Q: What does rMS-RPBEl give for Ti2Nb2Mo5 in Immm (remark: doubtful: it includes the strain energy of another functional's geometry)?
A: The energy of mixing from Nb4Mo5 and Ti4Mo5 in the I4/mmm structure is 4.433 meV/atom.